Task: estimate the RPBE + transition-state theory with a kT/h prefactor result for a-Al$_2$O$_3$/a-In$_3$GaZn$_2$O$_8$ interface with a nearby oxygen vacancy (2.4 Å into the amorphous In3GaZn2O8 from interface 2, total charge 0, reaction: the O vacancy + H2 → 2 H on its cations) (remark: one path at one site in one model; not checked against measurements).
Answer: log10 of the forward rate constant (s⁻¹) from the ZPE-corrected barrier at 125 °C -2.4, log10 of the forward rate constant (s⁻¹) from the ZPE-corrected barrier at 400 °C 4.1, log10 of the reverse-reaction rate per second with zero-point vibrational energy correction, 125 °C 8.3 and log10 of the reverse-reaction rate per second with zero-point vibrational energy correction, 400 °C 10.4

Q: What does HSE06 + transition-state theory with a kT/h prefactor give for a-Al$_2$O$_3$/a-InGaZnO$_4$ interface with a nearby oxygen vacancy (6.4 Å into the amorphous InGaZnO4 from interface 1, total charge 0, reaction: the O vacancy + H2 → 2 H on its cations) (remark: one path at one site in one model; an end point may not be fully relaxed; more than one step, with one saddle converged; not checked against measurements)?
A: The log10 of the forward rate constant (s⁻¹) from the ZPE-corrected barrier at 125 °C is -6.0, the log10 of the forward rate constant (s⁻¹) from the ZPE-corrected barrier at 400 °C is 1.9, the log10 of the reverse-reaction rate per second with zero-point vibrational energy correction, 125 °C is 0.4 and the log10 of the reverse-reaction rate per second with zero-point vibrational energy correction, 400 °C is 5.7.

Task: estimate the r2SCAN+rVV10 + transition-state theory with a kT/h prefactor result for a Si dangling bond (backed by one Ge, one O and one Si) near the interface of HfO2/SiO2 on Si0.75Ge0.25(001) strained to Si (0.6 Å into the Si0.75Ge0.25 from interface 1, the upper (001) face of Si0.75Ge0.25 against SiO2, total charge 0, reaction: Si-H + H2O → Si-OH + H2) (remark: one path at one site in one model; not checked against measurements).
Answer: log10 of the forward rate constant (s⁻¹) from the ZPE-corrected barrier at 125 °C -29.0 and log10 of the forward rate constant (s⁻¹) from the ZPE-corrected barrier at 400 °C -11.7

Task: estimate the HSE06 + transition-state theory with a kT/h prefactor result for a Ge dangling bond (backed by three O) near the interface of GeO2 on Ge(001) (3.7 Å into the amorphous GeO2 from interface 2, total charge 0, reaction: Ge-H → bare Ge + H on a nearby anion) (remark: one path at one site in one model; not checked against measurements).
Answer: log10 of the forward rate constant (s⁻¹) from the ZPE-corrected barrier at 125 °C -0.2 and log10 of the forward rate constant (s⁻¹) from the ZPE-corrected barrier at 400 °C 5.4

Task: estimate the HISS + transition-state theory with a kT/h prefactor result for Si_2O≡Si dangling bond near the interface in Si(001)/SiO$_2$/HfO$_2$ (0.6 Å into the Si from interface 1, the upper (001) face of Si against SiO2, total charge 0, reaction: Si-H → H in one of that atom's back bonds) (remark: one path at one site in one model; the same calculation in HSE06 missed its lab check).
Answer: log10 of the forward rate constant (s⁻¹) from the ZPE-corrected barrier at 125 °C -17.0 and log10 of the forward rate constant (s⁻¹) from the ZPE-corrected barrier at 400 °C -4.6

Task: estimate the HSE06 + transition-state theory with a kT/h prefactor result for regular O atom near the a-HfO$_2$/a-In$_3$GaZn$_2$O$_8$ interface (1.1 Å into the amorphous HfO2 from interface 1, total charge +1, reaction: O-H → H on another O, sought towards the channel's middle) (remark: one path at one site in one model; not checked against measurements).
Answer: log10 of the forward rate constant (s⁻¹) from the ZPE-corrected barrier at 125 °C 0.4, log10 of the forward rate constant (s⁻¹) from the ZPE-corrected barrier at 400 °C 5.8, log10 of the reverse-reaction rate per second with zero-point vibrational energy correction, 125 °C 8.6 and log10 of the reverse-reaction rate per second with zero-point vibrational energy correction, 400 °C 10.6

Q: What does HISS + transition-state theory with a kT/h prefactor give for regular O atom near the a-Al$_2$O$_3$/a-InGa$_3$Zn$_2$O$_8$ interface (1.2 Å into the amorphous Al2O3 from interface 1, total charge +1, reaction: O-H → H on another O, sought towards the channel's middle) (remark: one path at one site in one model; the reactants have a lower arrangement; not checked against measurements)?
A: The log10 of the forward rate constant (s⁻¹) from the ZPE-corrected barrier at 125 °C is 8.0 and the log10 of the forward rate constant (s⁻¹) from the ZPE-corrected barrier at 400 °C is 10.2.

Q: What does r2SCAN + transition-state theory with a kT/h prefactor give for an O₂Si-back-bonded Si dangling bond near the SiO$_2$/Si(001) interface of model 2 (0.9 Å into the amorphous SiO2 from interface 1, total charge 0, reaction: Si-H → H in one of that atom's back bonds) (remark: one path at one site in one model; the bonds that change differ from those named; the same calculation in HSE06 missed its lab check)?
A: The log10 of the forward rate constant (s⁻¹) from the ZPE-corrected barrier at 125 °C is -17.2, the log10 of the forward rate constant (s⁻¹) from the ZPE-corrected barrier at 400 °C is -4.6, the log10 of the reverse-reaction rate per second with zero-point vibrational energy correction, 125 °C is -1.2 and the log10 of the reverse-reaction rate per second with zero-point vibrational energy correction, 400 °C is 4.8.

Task: estimate the HSE06 + transition-state theory with a kT/h prefactor result for a Si dangling bond (backed by three N) near the interface of Si3N4 on the polar faces of Al0.25Ga0.75N (5.1 Å into the amorphous Si3N4 from interface 2, the N face, (000-1), of Al0.25Ga0.75N against Si3N4, total charge 0, reaction: Si-H + H′2 → Si-H′ + HH′) (remark: one path at one site in one model; not checked against measurements).
Answer: log10 of the forward rate constant (s⁻¹) from the ZPE-corrected barrier at 125 °C -16.0 and log10 of the forward rate constant (s⁻¹) from the ZPE-corrected barrier at 400 °C -4.0

Task: estimate the HISS + transition-state theory with a kT/h prefactor result for an undercoordinated C atom with three Si neighbours near the interface of 4H-SiC/SiO$_2$ on the polar faces of the 4H-SiC (0.8 Å into the 4H-SiC from interface 2, the C face, (000-1), of 4H-SiC against SiO2, total charge 0, reaction: among the atoms of C• + HCl, a step that breaks Cl-H and forms Si-Cl and O-H) (remark: one path at one site in one model; a more direct path may be much lower; not checked against measurements).
Answer: log10 of the forward rate constant (s⁻¹) from the ZPE-corrected barrier at 125 °C -8.4, log10 of the forward rate constant (s⁻¹) from the ZPE-corrected barrier at 400 °C 0.6, log10 of the reverse-reaction rate per second with zero-point vibrational energy correction, 125 °C 9.3 and log10 of the reverse-reaction rate per second with zero-point vibrational energy correction, 400 °C 11.0

Q: What does HSE06 + transition-state theory with a kT/h prefactor give for a-HfO$_2$/a-In$_2$O$_3$ interface with a nearby oxygen vacancy (1.0 Å into the amorphous HfO2 from interface 1, total charge +1, reaction: H in the O vacancy → the vacancy + H on a nearby anion) (remark: one path at one site in one model; not checked against measurements)?
A: The log10 of the forward rate constant (s⁻¹) from the ZPE-corrected barrier at 125 °C is -6.6, the log10 of the forward rate constant (s⁻¹) from the ZPE-corrected barrier at 400 °C is 1.6, the log10 of the reverse-reaction rate per second with zero-point vibrational energy correction, 125 °C is -6.3 and the log10 of the reverse-reaction rate per second with zero-point vibrational energy correction, 400 °C is 1.8.

Task: estimate the r2SCAN + transition-state theory with a kT/h prefactor result for an As_2O≡Ga• centre near the interface of Al$_2$O$_3$ on Ga-terminated GaAs(001) (0.8 Å into the GaAs from interface 1, the upper cation-terminated (001) face of GaAs against Al2O3, total charge +1, reaction: Ga-H + H in a bond of the channel → bare Ga + H2) (remark: one path at one site in one model; the bonds that change differ from those named; the reactants have a lower arrangement; not checked against measurements).
Answer: log10 of the forward rate constant (s⁻¹) from the ZPE-corrected barrier at 125 °C 3.3 and log10 of the forward rate constant (s⁻¹) from the ZPE-corrected barrier at 400 °C 7.4

Q: What does r2SCAN+rVV10 + transition-state theory with a kT/h prefactor give for a regular Hf-O bond near the interface of monoclinic HfO2(001) on amorphous SiO2 (0.3 Å into the monoclinic HfO2 from interface 1, total charge 0, reaction: Hf-O + NH3 → Hf-NH2 + H-O) (remark: one path at one site in one model; not checked against measurements)?
A: The log10 of the forward rate constant (s⁻¹) from the ZPE-corrected barrier at 125 °C is -14.5, the log10 of the forward rate constant (s⁻¹) from the ZPE-corrected barrier at 400 °C is -3.0, the log10 of the reverse-reaction rate per second with zero-point vibrational energy correction, 125 °C is 4.1 and the log10 of the reverse-reaction rate per second with zero-point vibrational energy correction, 400 °C is 7.9.

Q: What does HISS + transition-state theory with a kT/h prefactor give for regular O atom near the a-HfO$_2$/a-InGaZnO$_4$ interface (1.8 Å into the amorphous HfO2 from interface 2, total charge +1, reaction: O-H → H on another O, sought towards the channel's middle) (remark: one path at one site in one model; not checked against measurements)?
A: The log10 of the forward rate constant (s⁻¹) from the ZPE-corrected barrier at 125 °C is 3.4 and the log10 of the forward rate constant (s⁻¹) from the ZPE-corrected barrier at 400 °C is 7.5.

Task: estimate the HISS + transition-state theory with a kT/h prefactor result for a Si dangling bond (backed by two Si and one Ge, a model of the Pb1 centre) near the interface of SiO$_2$/Si$_{0.75}$Ge$_{0.25}$(001) strained to Si (1.0 Å into the Si0.75Ge0.25 from interface 1, total charge 0, reaction: Si-H + H2O → Si-OH + H2) (remark: one path at one site in one model; not checked against measurements).
Answer: log10 of the forward rate constant (s⁻¹) from the ZPE-corrected barrier at 125 °C -15.0 and log10 of the forward rate constant (s⁻¹) from the ZPE-corrected barrier at 400 °C -3.4

Task: estimate the HISS + transition-state theory with a kT/h prefactor result for an interfacial Ge dangling bond (Si₂Ge back-bonds) at SiO$_2$ on unstrained Si$_{0.5}$Ge$_{0.5}$(001) (0.9 Å into the Si0.5Ge0.5 from interface 1, total charge +1, reaction: Ge-H + H in a bond of the channel → bare Ge + H2) (remark: one path at one site in one model; the same calculation in HSE06 missed its lab check).
Answer: log10 of the forward rate constant (s⁻¹) from the ZPE-corrected barrier at 125 °C -2.4, log10 of the forward rate constant (s⁻¹) from the ZPE-corrected barrier at 400 °C 4.1, log10 of the reverse-reaction rate per second with zero-point vibrational energy correction, 125 °C 6.8 and log10 of the reverse-reaction rate per second with zero-point vibrational energy correction, 400 °C 9.6

Q: What does r2SCAN+rVV10 + transition-state theory with a kT/h prefactor give for a threefold-coordinated Si atom with one dangling bond and three N neighbours, near the interface between Si$_3$N$_4$ and the polar faces of GaN (1.0 Å into the amorphous Si3N4 from interface 2, the N face, (000-1), of GaN against Si3N4, total charge 0, reaction: Si-H + NH3 → Si-NH2 + H2) (remark: one path at one site in one model; not checked against measurements)?
A: The log10 of the forward rate constant (s⁻¹) from the ZPE-corrected barrier at 125 °C is -10.2, the log10 of the forward rate constant (s⁻¹) from the ZPE-corrected barrier at 400 °C is -0.5, the log10 of the reverse-reaction rate per second with zero-point vibrational energy correction, 125 °C is -1.6 and the log10 of the reverse-reaction rate per second with zero-point vibrational energy correction, 400 °C is 4.5.

Q: What does r2SCAN+rVV10 + transition-state theory with a kT/h prefactor give for dangling bond on a silicon atom with two Si and one O nearest neighbors, in the vicinity of the HfO$_2$/Si(001) interface (0.6 Å into the Si from interface 2, the lower (001) face of Si against HfO2, total charge 0, reaction: Si-H + H′2 → Si-H′ + HH′) (remark: one path at one site in one model; the reactants have a lower arrangement; the same calculation in HSE06 missed its lab check)?
A: The log10 of the forward rate constant (s⁻¹) from the ZPE-corrected barrier at 125 °C is -7.4 and the log10 of the forward rate constant (s⁻¹) from the ZPE-corrected barrier at 400 °C is 1.1.

Q: What does r2SCAN+rVV10 + transition-state theory with a kT/h prefactor give for a-SiO$_2$/a-InGaZnO$_4$ interface with a nearby oxygen vacancy (5.9 Å into the amorphous SiO2 from interface 2, total charge 0, reaction: Si-Si + HF → Si-F + H-Si) (remark: one path at one site in one model; may include a change elsewhere in the stack; the reactants have a lower arrangement; not checked against measurements)?
A: The log10 of the forward rate constant (s⁻¹) from the ZPE-corrected barrier at 125 °C is -4.7 and the log10 of the forward rate constant (s⁻¹) from the ZPE-corrected barrier at 400 °C is 2.7.

Q: What does r2SCAN+rVV10 + transition-state theory with a kT/h prefactor give for a regular B-N bond near the interface of h-BN on monolayer WSe2 (1.9 Å into the h-BN from interface 1, total charge 0, reaction: among the atoms of B-N + H2, a step that breaks H-H and forms B-H and N-H) (remark: one path at one site in one model; a more direct path may be much lower; may include a change elsewhere in the stack; not checked against measurements)?
A: The log10 of the forward rate constant (s⁻¹) from the ZPE-corrected barrier at 125 °C is -10.4, the log10 of the forward rate constant (s⁻¹) from the ZPE-corrected barrier at 400 °C is -0.7, the log10 of the reverse-reaction rate per second with zero-point vibrational energy correction, 125 °C is 8.7 and the log10 of the reverse-reaction rate per second with zero-point vibrational energy correction, 400 °C is 10.6.

Q: What does r2SCAN+rVV10 + transition-state theory with a kT/h prefactor give for an As dangling bond (back-bonds to one As, one Ga and one In) near Al$_2$O$_3$ on In$_{0.5}$Ga$_{0.5}$As(001) with an As-terminated surface (1.4 Å into the In0.5Ga0.5As from interface 2, the lower As-terminated (001) face of In0.5Ga0.5As against Al2O3, total charge 0, reaction: among the atoms of As• + HF, a step that breaks As-H and forms As-H) (remark: one path at one site in one model; a more direct path may be much lower; more than one step, with one saddle converged; not checked against measurements)?
A: The log10 of the forward rate constant (s⁻¹) from the ZPE-corrected barrier at 125 °C is -10.4 and the log10 of the forward rate constant (s⁻¹) from the ZPE-corrected barrier at 400 °C is -0.6.

Task: estimate the HSE06 + transition-state theory with a kT/h prefactor result for a regular O atom near the interface of amorphous SiO2 on β-Ga2O3(-201) (5.8 Å into the amorphous SiO2 from interface 2, total charge +1, reaction: among the atoms of O-H, a step that breaks O-H and forms O-H) (remark: one path at one site in one model; a more direct path may be much lower; not checked against measurements).
Answer: log10 of the forward rate constant (s⁻¹) from the ZPE-corrected barrier at 125 °C -6.1, log10 of the forward rate constant (s⁻¹) from the ZPE-corrected barrier at 400 °C 1.9, log10 of the reverse-reaction rate per second with zero-point vibrational energy correction, 125 °C -1.9 and log10 of the reverse-reaction rate per second with zero-point vibrational energy correction, 400 °C 4.4

Task: estimate the RPBE + transition-state theory with a kT/h prefactor result for regular In-O bonding site near the all-amorphous interface of HfO$_2$ on InGaZn$_4$O$_7$ (0.7 Å into the amorphous InGaZn4O7 from interface 2, total charge 0, reaction: In-O + H2 → In-H + H-O) (remark: one path at one site in one model; not checked against measurements).
Answer: log10 of the forward rate constant (s⁻¹) from the ZPE-corrected barrier at 125 °C -4.7, log10 of the forward rate constant (s⁻¹) from the ZPE-corrected barrier at 400 °C 2.7, log10 of the reverse-reaction rate per second with zero-point vibrational energy correction, 125 °C 0.6 and log10 of the reverse-reaction rate per second with zero-point vibrational energy correction, 400 °C 5.8

Task: estimate the HSE06 + transition-state theory with a kT/h prefactor result for a vacant oxygen site near the boundary between amorphous Al$_2$O$_3$ and the ($\bar{2}$01) face of β-phase Ga$_2$O$_3$ (0.7 Å into the amorphous Al2O3 from interface 2, total charge 0, reaction: the O vacancy + H2 → 2 H on its cations) (remark: one path at one site in one model; not checked against measurements).
Answer: log10 of the forward rate constant (s⁻¹) from the ZPE-corrected barrier at 125 °C 10.6, log10 of the forward rate constant (s⁻¹) from the ZPE-corrected barrier at 400 °C 11.7, log10 of the reverse-reaction rate per second with zero-point vibrational energy correction, 125 °C -9.6 and log10 of the reverse-reaction rate per second with zero-point vibrational energy correction, 400 °C -0.2

Q: What does HSE06 + transition-state theory with a kT/h prefactor give for a-Al$_2$O$_3$/a-InGaZn$_4$O$_7$ interface with a nearby oxygen vacancy (6.7 Å into the amorphous InGaZn4O7 from interface 2, total charge +2, reaction: H in the O vacancy + H on a nearby anion → the vacancy + H2) (remark: one path at one site in one model; may include a change elsewhere in the stack; not checked against measurements)?
A: The log10 of the forward rate constant (s⁻¹) from the ZPE-corrected barrier at 125 °C is -4.3, the log10 of the forward rate constant (s⁻¹) from the ZPE-corrected barrier at 400 °C is 3.0, the log10 of the reverse-reaction rate per second with zero-point vibrational energy correction, 125 °C is 6.0 and the log10 of the reverse-reaction rate per second with zero-point vibrational energy correction, 400 °C is 9.1.

Q: What does r2SCAN + transition-state theory with a kT/h prefactor give for an O vacancy near the a-Al$_2$O$_3$/c-In$_2$O$_3$(001) (bixbyite) interface (2.4 Å into the bixbyite In2O3 from interface 1, total charge +1, reaction: H in the O vacancy → the vacancy + H on a nearby anion) (remark: one path at one site in one model; not checked against measurements)?
A: The log10 of the forward rate constant (s⁻¹) from the ZPE-corrected barrier at 125 °C is -7.8 and the log10 of the forward rate constant (s⁻¹) from the ZPE-corrected barrier at 400 °C is 0.9.

Q: What does HSE06 + transition-state theory with a kT/h prefactor give for nitrogen vacancy near the Al$_2$O$_3$/Al$_{0.25}$Ga$_{0.75}$N(0001) interface (6.1 Å into the Al0.25Ga0.75N from interface 2, the N face, (000-1), of Al0.25Ga0.75N against Al2O3, total charge +2, reaction: H in the N vacancy → the vacancy + H on a nearby anion) (remark: one path at one site in one model; not checked against measurements)?
A: The log10 of the forward rate constant (s⁻¹) from the ZPE-corrected barrier at 125 °C is -15.9 and the log10 of the forward rate constant (s⁻¹) from the ZPE-corrected barrier at 400 °C is -3.9.

Q: What does HISS + transition-state theory with a kT/h prefactor give for an O vacancy near the interface of SiO$_2$ on the polar faces of Al$_{0.25}$Ga$_{0.75}$N (1.0 Å into the amorphous SiO2 from interface 1, the metal face, (0001), of Al0.25Ga0.75N against SiO2, total charge +1, reaction: H in the O vacancy → the vacancy + H on a nearby anion) (remark: one path at one site in one model; not checked against measurements)?
A: The log10 of the forward rate constant (s⁻¹) from the ZPE-corrected barrier at 125 °C is -13.0 and the log10 of the forward rate constant (s⁻¹) from the ZPE-corrected barrier at 400 °C is -2.2.